| crystal | system | theory | remark | result |
|---|---|---|---|---|
| otherwise H-covered Si(001)-2×1 with unrebonded SB steps | reaction Si3H8(g) → Si2H5* + SiH3* (dissociative adsorption) at two neighbouring atoms of a step's edge (bare Si and bare Si), 4.73 nm² cell | transition-state theory on RPBE//r2SCAN+rVV10 | r2SCAN+rVV10 missed its lab check on barriers; a spin crossing wasn't calculated | log₁₀ of the rate of crossing the barrier from the gas, per free site, in s⁻¹, at p = 1 Torr and T = 400 °C -8.8; log₁₀ of the rate of crossing the barrier from the gas, per free site, in s⁻¹, at p = 1 Torr and T = 600 °C -6.6; log₁₀ of the rate of crossing the barrier from the gas, per free site, in s⁻¹, at p = 1 Torr and T = 800 °C -5.2; log₁₀ of the rate of crossing the barrier from the gas, per free site, in s⁻¹, at p = 1 Torr and T = 1000 °C -4.2 |
| α-cristobalite SiO2(101) with 4.9 single silanols per nm² | reaction O-GaMe2* + H2O → O-GaMe(OH)* + CH4 (co-reactant's ligand exchange; following O-H* + GaMe3 → O-GaMe2* + CH4; the grafted Ga is bonded to one O and one OH of the surface), 1.63 nm² cell | transition-state theory on ωB97M-V//r2SCAN+rVV10 with a CCSD(T) cluster correction | r2SCAN+rVV10 missed its lab check on barriers | log₁₀ of the rate of crossing the barrier from the gas, per free site, in s⁻¹, at p = 1 Torr and T = 200 °C -4.6; log₁₀ of the rate of crossing the barrier from the gas, per free site, in s⁻¹, at p = 1 Torr and T = 300 °C -3.6; log₁₀ of the rate of crossing the barrier from the gas, per free site, in s⁻¹, at p = 1 Torr and T = 400 °C -2.9; log10 of the rate constant in s⁻¹ from the adsorbed state at 100 °C -6.3; log10 of the rate constant in s⁻¹ from the adsorbed state at 200 °C -2.5; log10 of the rate constant in s⁻¹ from the adsorbed state at 300 °C -0.1 |